Calculated properties

HISS+SOC run on ordered Sn0.25Si0.75 [Pmmn], (100) facet, H-terminated 10.1 Å slab finished: VBM depth below vacuum = 5.24 eV